Calculated properties

clean Si(100)-p(2×2) with buckled dimers, surface Si atom (bonded to 3 Si, and to Zr of the adsorbate; 0.1 Å below the adsorbate-free surface's top heavy atom; one of 2 alike) beside intact adsorbed Zr(NMe2)4, surface coverage 0.85 nm⁻²
functional: r²SCAN+rVV10
minimum bond distance r_min(Si–Si): 2.37 Å
longest Si-Si bond distance: 2.40 Å
substrate–adsorbate bond distance d(Si–Zr): 3.03 Å